DFT results

Pt(111) (clean surface), surface Pt atom (bonded to 9 Pt, and to C of the adsorbate; 0.1 Å above the adsorbate-free surface's top heavy atom; one of 5 alike) beside the adsorbed product of the step W(CO)6 → W(CO)5* + CO*, adsorption density 0.94 nm⁻²; PBEsol ΔSCF on r2SCAN+rVV10 geometries (remark: its lab check passed, but had no case like this; the program warned about the relaxation's electronic state; the product may have lower forms); Pt 4f7/2 core-level binding energy (CLBE, Fermi-level reference, aligned to one measured peak) 71.11 eV; Pt 4f7/2 binding energy shift relative to the substrate peak 0.05 eV